First-principles data

a-InGaZnO₄ (6.9 OH/nm²), band of the Si-H stretch of SiH2 bonded to two O (the higher in wavenumber of 2 such; one mode per cell) at the reacting site after the step O-H* + O-SiH2(NHtBu)* → (O)2SiH2* + tBuNH2 (earlier: SiH2(NHtBu)2 binds at O-H and loses NHtBu as tBuNH2), 1.2 nm² cell | r²SCAN+rVV10 (remark: not checked against measurements; one small patch, and a learned potential made the glass; the product may have lower forms) | infrared intensity per cell for polarization perpendicular to the surface: 110 km/mol
MoSi2 in I4/mmm, H trapped at a vacancy of Si | RPBE on rescaled r²SCAN geometries (remark: not checked against measurements) | common logarithm of the vacancy content per matrix atom that puts half of the H in H–vacancy complexes at 100 °C: -20.8 | common logarithm of the vacancy content per matrix atom that puts half of the H in H–vacancy complexes at 400 °C: -11.8 | common logarithm of the vacancy content per matrix atom that puts half of the H in H–vacancy complexes at 800 °C: -7.7